Calculated properties

[DD-PBE0] oxygen vacancy (V_O) in amorphous indium zinc oxide with In:Zn = 1:3, sample #6, 153 atoms (remark: a learned potential made the glass; not checked against measurements; corrected for the glass's own relaxation): long-range migration barrier from the deepest site (charge +2) = 1.51 eV